{"compound": "clean (100) surface of TiN", "system": "reaction [C8H17O3P]H* + MoCl5 → [C8H17O3P]MoCl4* + HCl at a full inhibitor layer of octylphosphonic acid (bound by OctPO3H2 → PC8H18O3* + ½ H2; 5.0 per nm²), A = 1.78 nm² per cell", "method": "r2SCAN+rVV10", "r‡(H–Cl) for the reacting atoms [Å]": 1.59, "r‡(Mo–O) for the reacting atoms [Å]": 2.50, "r‡(O–H) for the reacting atoms [Å]": 1.14, "r‡(Mo–Cl) for the reacting atoms [Å]": 3.14}
{"compound": "amorphous Ta2O5 with 4.7 OH per nm²", "system": "reaction O-H* + MoCl5 → O-MoCl4* + HCl at a full inhibitor layer of trimethoxy(propyl)silane (bound by Si(nPr)(OMe)3 + H* → SiC5H13O2* + CH4O; 1.6 per nm²), 1.27 nm² cell", "method": "r2SCAN+rVV10", "remark": "one patch of a glass that a learned potential made; the slab has a lower form", "r‡(H–Cl) for the reacting atoms [Å]": 1.52, "r‡(Mo–O) for the reacting atoms [Å]": 1.92, "r‡(O–H) for the reacting atoms [Å]": 1.26, "r‡(Mo–Cl) for the reacting atoms [Å]": 2.68}